HSE06@PBE run on Al3P2As [#156], at the lattice parameters of Ga3P2As finished: computed smallest direct gap = 3.305 eV
rev-vdW-DF2 run on PCl3 [#173] finished: computed smallest direct gap = 3.853 eV
SevenNet-0 (machine-learned potential) run on SnPb2Se3 [#164] finished: shear modulus (Hill average) = 18.41 GPa, Young's modulus (Hill average) = 48.22 GPa, elastic constant C11 = 66.71 GPa, elastic constant C12 = 25.26 GPa, elastic constant C13 = 35.67 GPa, elastic constant C33 = 53.55 GPa
PET-OMat-S (machine-learned potential) run on Sn3Zr3N8 [#166] finished: lowest optical phonon at the zone centre (negative if imaginary) = 83.89 cm⁻¹
DFT-PBEsol run on Al2Zr4CN [#164], -4.5% strain applied along the [11-20] axis finished: volume = 16 Å³/atom
WC run on Cd2AsCl [#160], (0001) in-plane biaxial strain of +0.8% finished: energy relative to the unstrained cell = 1.154 meV/atom, mean in-plane stress, positive in tension = 0.797 GPa
Stillinger-Weber (force field) run on HgZnSTe [R3m] finished: elastic constant C44 = 20.52 GPa, Poisson's ratio (Hill average) = 0.366, longitudinal speed of sound in a polycrystal = 3.929 km/s, transverse speed of sound in a polycrystal = 1.807 km/s, elastic Debye temperature = 204.6 K
DFT-PBE run on Hf2Pb2P3Cl3 [#187] (remark: doubtful) finished: density of states within about 0.2 eV of the Fermi level = 0.532 states/eV per atom